monoclinic La$_{4}$B$_{2}$N$_{5}$ [C2/m], neutral N self-interstitial, 33-atom cell, from the pure elements | PBEsol | defect formation enthalpy ΔH$_{f}$ 0.04 eV
rhombohedral Ti$_{2}$Al$_{2}$Hf$_{2}$C$_{5}$ (titanium aluminum hafnium carbide) [R$\bar{3}$m], neutral Ti vacancy defect, 33-atom cell, from the pure elements | r2SCAN | defect formation enthalpy ΔH$_{f}$ 4.99 eV
CrSi4P4 [P1] | PBEsol (remark: doubtful: the average over energy may be far from the value at the Fermi level itself, and can even change the other way) | spin polarisation near the Fermi level -83.85 %
orthorhombic Sc$_{3}$Te (scandium telluride) [Cmcm] | PBEsol | formation energy -0.66 eV/atom
fergusonite YNbO4 [C2/c], Bi substituting for Y, 1 in 4 | GW (G0W0 from r2SCAN) | calculated largest gap near E$_{F}$ 4.612 eV | calculated energy gap between occupied and unoccupied states 4.612 eV; vs measured: undoped YNbO4 (C2/c): optical gap 4.3 eV (luminescence excitation spectrum)
monoclinic Be$_{2}$La$_{2}$O$_{5}$ (beryllium lanthanum oxide) [C2/c], S-for-O substitution (site 3 of 4), 1 in 20 | HSE06 | calculated largest gap near E$_{F}$ 5.016 eV | calculated energy gap between occupied and unoccupied states 5.016 eV
tetragonal Au$_{4}$In$_{2}$SnSb (gold indium tin antimonide) [I4/mmm], (100)-oriented surface, 5.6 Å film | HSE06 (remark: doubtful) | average DOS within approximately ±0.2 eV of the Fermi level 0.314 states/eV per atom
orthorhombic Pt-Cu compound Pt$_{2}$Cu [Pnma], (100)-oriented surface, 7.6 Å film | r2SCAN+SOC | electron work function 5.34 eV